Calculated properties

When the recoil ejection of SiF2 from the surface of F/Si(100) at a coverage of 10.2 nm⁻² (substrate initially bare with p(2×2) buckled dimers) (COM kick to SiF2 along the outward normal, E_recoil = 5.413 eV, 2 Si-Si bonds to slab, group's Si at depth 1.49 Å from topmost atom, A_cell = 1.18 nm², T = 0 K, one run) is calculated with r²SCAN molecular dynamics, the normal kinetic energy of SiF2 at 244.73 fs is 0.43 eV.